PBEsol run on m-Hf0.5Zr0.5O2 (space group P21/c) with substitutional La at 3.12% and Sc at 3.12% of cation sites plus charge-compensating vacancies at 1.56% of O sites, relaxed lattice parameters and positions (zero stress), one Hf15Zr15LaScO63 SQS, no configurational averaging (remark: not checked against measurements) finished: shortest lattice parameter of the pseudocubic cell = 5.125 Å, bpc (apc ≤ bpc ≤ cpc) = 5.204 Å, largest of the three pseudocubic cell lengths = 5.294 Å
r2SCAN+rVV10//rev-vdW-DF2 run on the reaction Mo(PF3)* → Mo* + PF3* on Si-terminated tetragonal MoSi2(112) (remark: this method puts whole depositions too far uphill) finished: reaction energy at infinite separation of the adsorbed species = 1.28 eV